formula; case; method; remark; result
Cl-terminated monoclinic HfO₂(1̄11) (2.3 terminal and 6.9 bridging Cl nm⁻²); reaction Cl* + RuO4 → RuO4Cl* (bound by one of its O in the place of that Cl), 1.31 nm² supercell, gas pressure 10 Pa; transition-state theory on HSE06-D3(BJ)//r2SCAN+rVV10; "r2SCAN+rVV10 missed its lab check on sticking probabilities; includes the strain of a crowded layer"; "Arrhenius activation energy of the reaction from the adsorbed state at 250 °C 1.28 eV; log10 of the surface reaction rate constant relative to the adsorbed state, k in s⁻¹, T = 250 °C -1.4; common logarithm of the rate coefficient for the reverse process (per second) at 250 °C 10.3; log10 of the gross forward rate per site in s⁻¹ at 250 °C, not corrected for the reverse reaction -8.7"
bare W(110); "reaction Hf(NMe2)4 → C8H23HfN4* + H* (by C-H scission; Hf(NMe2)4 = tetrakis(dimethylamido)hafnium) at a full inhibitor layer of (dimethylamino)dimethyl(octyl)silane (bound by SiMe2(nOct)(NMe2) → SiC11H26N* + CH3*; 1.3 per nm²), 1.48 nm² cell, gas at 10 Pa"; transition-state theory on optB88-vdW//r2SCAN+rVV10; "not checked against measurements; its electronic state is in doubt; with estimated vibrations"; "Arrhenius activation energy of the reaction from the adsorbed state at 250 °C 0.95 eV; log10 of the surface reaction rate constant relative to the adsorbed state, k in s⁻¹, T = 250 °C -0.6; common logarithm of the rate coefficient for the reverse process (per second) at 250 °C 6.8"
hydroxylated monoclinic ZrO2(-111), with 4.5 bridging OH per nm², carrying the product of Ru(acac)2(CO)2 → Ru(acac)(CO)2* + acac*; reaction Ru(acac)(CO)2* + H2 → RuH(CO)2* + Hacac, 1.33 nm² supercell, gas pressure 10 Pa; transition-state theory on optB88-vdW//r2SCAN+rVV10; "not checked against measurements; a higher saddle may lie on the way; the precursor's own reaction is doubtful"; "Arrhenius activation energy of the reaction from the adsorbed state at 250 °C 1.39 eV; log10 of the surface reaction rate constant relative to the adsorbed state, k in s⁻¹, T = 250 °C -3.1; common logarithm of the rate coefficient for the reverse process (per second) at 250 °C 12.8; log10 γ (γ = reaction probability per collision) at 250 °C -15.5"
model native oxide of W: a-WO₃, 4.1 OH nm⁻²; "reaction O-H* + HfCl4 → O-HfCl3* + HCl at a full inhibitor layer of trimethoxy(propyl)silane (bound by Si(nPr)(OMe)3 + H* → SiC5H13O2* + CH4O; 2.0 per nm²), less one molecule per cell,, 1.46 nm² supercell, gas pressure 10 Pa"; transition-state theory on optB88-vdW//r2SCAN+rVV10; "not checked against measurements; an unconfirmed saddle; one patch of a glass that a learned potential made; with estimated vibrations"; "Arrhenius activation energy of the reaction from the adsorbed state at 250 °C 1.30 eV; log10 of the surface reaction rate constant relative to the adsorbed state, k in s⁻¹, T = 250 °C 0.6; log10 γ (γ = reaction probability per collision) at 250 °C -1.8"
H-passivated Si(110) with a single H bonded to every outermost Si atom; reaction Si-H* + HfCl4 → Si-Cl* + HfHCl3, 1.25 nm² supercell, gas pressure 10 Pa; transition-state theory on optB88-vdW//r2SCAN+rVV10; r2SCAN+rVV10 missed its lab check on sticking probabilities; "Arrhenius activation energy of the reaction from the adsorbed state at 250 °C 1.36 eV; log10 of the surface reaction rate constant relative to the adsorbed state, k in s⁻¹, T = 250 °C -1.2; common logarithm of the rate coefficient for the reverse process (per second) at 250 °C 9.2; log10 γ (γ = reaction probability per collision) at 250 °C -13.6"
clean C54-TiSi₂(001); "reaction C4H9S* + H2 → BuSH + H* at a full inhibitor layer of butanethiol (bound by BuSH → C4H9S* + H*; 5.1 per nm²), 1.57 nm² supercell, gas pressure 10 Pa"; transition-state theory on r2SCAN+rVV10; "this method missed its lab check on layers' densities and losses; a higher saddle may lie on the way; the slab has a lower form"; "Arrhenius activation energy of the reaction from the adsorbed state at 250 °C 0.71 eV; log10 of the pre-exponential factor for the reaction from the adsorbed state in s⁻¹ at 250 °C 9.6; log10 of the surface reaction rate constant relative to the adsorbed state, k in s⁻¹, T = 250 °C 2.7; common logarithm of the rate coefficient for the reverse process (per second) at 250 °C 10.0; log10 γ (γ = reaction probability per collision) at 250 °C -14.3"
Ru(0001) (clean surface); "reaction HfCp2Me2 → C12H15Hf* + H* (by C-H scission; HfCp2Me2 = bis(cyclopentadienyl)dimethylhafnium) at a full inhibitor layer of 3-hexyne (bound by hexyne → C6H9* + ½ H2; 3.2 per nm²), less one molecule per cell,, 1.57 nm² supercell, gas pressure 10 Pa"; transition-state theory on rev-vdW-DF2//r2SCAN+rVV10; "not checked against measurements; with estimated vibrations"; "Arrhenius activation energy of the reaction from the adsorbed state at 250 °C 1.59 eV; log10 of the surface reaction rate constant relative to the adsorbed state, k in s⁻¹, T = 250 °C -4.7; common logarithm of the rate coefficient for the reverse process (per second) at 250 °C 7.6; log10 γ (γ = reaction probability per collision) at 250 °C -18.7"
amorphous TiO₂ with adsorbed O-MoH(C₅H₅)₂* (OH density 4.1 per nm²) from the reaction of molybdenocene dihydride with O-H* that releases H₂; reaction MoH(C5H5)2* + H2 → MoH2(C5H5)2* + H* (with that H on an atom that held the fragment, and then MoC10H12 leaves to the gas), 1.46 nm² supercell, gas pressure 10 Pa; transition-state theory on HSE06-D3(BJ)//r2SCAN+rVV10; "not checked against measurements; an approximate top, which may be no true saddle; one patch of a glass that a learned potential made; with estimated vibrations"; "Arrhenius activation energy of the reaction from the adsorbed state at 250 °C 0.66 eV; log10 of the surface reaction rate constant relative to the adsorbed state, k in s⁻¹, T = 250 °C 4.9; common logarithm of the rate coefficient for the reverse process (per second) at 250 °C 0.2; log10 γ (γ = reaction probability per collision) at 250 °C -7.2"
bare Cu(111); "reaction [C4H9S]* + Ru(PhEt)(Et-chd) → [C4H9S]Ru(PhEt)* + Et-chd (Ru(PhEt)(Et-chd) = (1-ethyl-1,4-cyclohexadiene)(ethylbenzene)ruthenium) at a full inhibitor layer of butanethiol (bound by BuSH → C4H9S* + ½ H2; 6.1 per nm²), less one molecule per cell,, 1.48 nm² cell, gas at 10 Pa"; transition-state theory on optB88-vdW//r2SCAN+rVV10; "not checked against measurements; from a constrained structure, not a true saddle; its electronic state is in doubt; with estimated vibrations"; "Arrhenius activation energy of the reaction from the adsorbed state at 250 °C 3.83 eV; log10 of the surface reaction rate constant relative to the adsorbed state, k in s⁻¹, T = 250 °C -21.0; log10 γ (γ = reaction probability per collision) at 250 °C -32.3"
Mo(110) (clean surface); "reaction [C4H12O3Si]* + Mo(CO)6 → [C4H12O3Si]Mo(CO)5* + CO at a full inhibitor layer of butyltrihydroxysilane (bound by Si(nBu)(OH)3 → SiC4H11O3* + ½ H2; 5.2 per nm²), 1.54 nm² supercell, gas pressure 10 Pa"; transition-state theory on optB88-vdW//r2SCAN+rVV10; "not checked against measurements; from a constrained structure, not a true saddle; the reference layer relaxed to a lower form; with estimated vibrations"; "Arrhenius activation energy of the reaction from the adsorbed state at 250 °C 4.75 eV; log10 of the surface reaction rate constant relative to the adsorbed state, k in s⁻¹, T = 250 °C -36.8; log10 γ (γ = reaction probability per collision) at 250 °C -49.1"
a-Si₃N₄ with 4.3 NH₂/nm² and 4.3 NH/nm²; "reaction N-H* + HfCl4 → N-HfCl3* + HCl at a full inhibitor layer of (3-aminopropyl)triethoxysilane (bound by APTES → SiC9H22NO3* + H*; 1.7 per nm²), 1.16 nm² supercell, gas pressure 10 Pa"; transition-state theory on r2SCAN+rVV10; "not checked against measurements; its edge-sharing tetrahedra may be unusually reactive; one patch of a glass that a learned potential made; the reference layer relaxed to a lower form; the slab has a lower form; with estimated vibrations"; "Arrhenius activation energy of the reaction from the adsorbed state at 250 °C 1.45 eV; log10 of the pre-exponential factor for the reaction from the adsorbed state in s⁻¹ at 250 °C 13.1; log10 of the surface reaction rate constant relative to the adsorbed state, k in s⁻¹, T = 250 °C -0.8; log10 γ (γ = reaction probability per collision) at 250 °C -1.3"
clean TiN (100) facet; "reaction [C2H5S2]* + Ru(tmm)(CO)3 → [C2H5S2]Ru(tmm)(CO)2* + CO (Ru(tmm)(CO)3 = tricarbonyl(trimethylenemethane)ruthenium) at a full inhibitor layer of 1,2-ethanedithiol (bound by ethanedithiol → C2H5S2* + ½ H2; 3.4 per nm²), 1.78 nm² supercell, gas pressure 10 Pa"; transition-state theory on r2SCAN+rVV10; "not checked against measurements; an unconfirmed saddle; its electronic state is in doubt; the reference layer relaxed to a lower form; with estimated vibrations"; "Arrhenius activation energy of the reaction from the adsorbed state at 250 °C 1.61 eV; log10 of the pre-exponential factor for the reaction from the adsorbed state in s⁻¹ at 250 °C 11.3; log10 of the surface reaction rate constant relative to the adsorbed state, k in s⁻¹, T = 250 °C -4.2; common logarithm of the rate coefficient for the reverse process (per second) at 250 °C 6.1; log10 γ (γ = reaction probability per collision) at 250 °C -17.9"
amorphous MoO3 with 4.1 OH per nm² (a model of molybdenum's native oxide); "reaction O-H* + HfCl4 → O-HfCl3* + HCl at a full inhibitor layer of bis(dimethylamino)dimethylsilane (bound by SiMe2(NMe2)2 + H* → SiC4H12N* + C2H7N; 2.0 per nm²), less one molecule per cell,, 1.46 nm² cell, gas at 10 Pa"; transition-state theory on rev-vdW-DF2//r2SCAN+rVV10; "not checked against measurements; an unconfirmed saddle; one patch of a glass that a learned potential made; with estimated vibrations"; "Arrhenius activation energy of the reaction from the adsorbed state at 250 °C 0.44 eV; log10 of the surface reaction rate constant relative to the adsorbed state, k in s⁻¹, T = 250 °C 8.9; common logarithm of the rate coefficient for the reverse process (per second) at 250 °C 12.3; log10 γ (γ = reaction probability per collision) at 250 °C -0.1"
amorphous SiO2 with 4.1 OH per nm²; "reaction C8H18O3P* + H2 → OctPO3H2 + H* at a full inhibitor layer of octylphosphonic acid (bound by OctPO3H2 + OH* → PC8H18O3* + H2O; 4.1 per nm²), 1.45 nm² cell, gas at 10 Pa"; transition-state theory on optB88-vdW//r2SCAN+rVV10; "r2SCAN+rVV10 missed its lab check on layers' densities and losses; one patch of a glass that a learned potential made; the reference surface relaxed to a lower form; the slab has a lower form"; "Arrhenius activation energy of the reaction from the adsorbed state at 250 °C 1.56 eV; log10 of the surface reaction rate constant relative to the adsorbed state, k in s⁻¹, T = 250 °C -3.7; common logarithm of the rate coefficient for the reverse process (per second) at 250 °C 6.3; Ea for desorption of the gaseous product (Arrhenius, 250 °C) 1.62 eV; decadic logarithm of the rate constant for release of the gaseous product from the surface in s⁻¹ at 250 °C 5.9; log10 γ (γ = reaction probability per collision) at 250 °C -17.6"
dimerized (100) face of Si₀.₅Ge₀.₅ (2×1 reconstruction, every dimer atom singly H-terminated); reaction Ge-H* + SiCl4 → Ge-Cl* + SiHCl3, 1.22 nm² supercell, gas pressure 10 Pa; transition-state theory on ωB97M-V//r2SCAN+rVV10; "r2SCAN+rVV10 missed its lab check on sticking probabilities; one random arrangement of the alloy"; "Arrhenius activation energy of the reaction from the adsorbed state at 250 °C 1.72 eV; log10 of the surface reaction rate constant relative to the adsorbed state, k in s⁻¹, T = 250 °C -4.4; common logarithm of the rate coefficient for the reverse process (per second) at 250 °C -3.5; log10 γ (γ = reaction probability per collision) at 250 °C -17.0"
wurtzite CoO(0001) with 5.7 bridging OH per nm² (a model of cobalt's native oxide); reaction Hf(NO3)4 → Hf(NO3)3* + NO3*, 1.40 nm² cell, gas at 10 Pa; transition-state theory on HSE06-D3(BJ)//r2SCAN+rVV10; "r2SCAN+rVV10 missed its lab check on sticking probabilities; a lower path may exist; includes a rearrangement of the surface; the adsorbed molecule has a nearly broken bond"; "Arrhenius activation energy of the reaction from the adsorbed state at 250 °C 0.92 eV; log10 of the surface reaction rate constant relative to the adsorbed state, k in s⁻¹, T = 250 °C 2.4; log10 of the gross forward rate per site in s⁻¹ at 250 °C, not corrected for the reverse reaction 2.4"